Computed values

ZnSe/ZnMgSe (Zn content 81.25%) heterojunction, (001) orientation, at the in-plane lattice constant of ZnSe | HSE06 + SOC | E<sub>c</sub>(second layer) - E<sub>c</sub>(first layer) 0.0323 eV | E<sub>v</sub>(first layer) - E<sub>v</sub>(second layer) 0.134 eV | calculated energy gap of the first layer 2.32 eV | calculated energy gap of the second layer 2.49 eV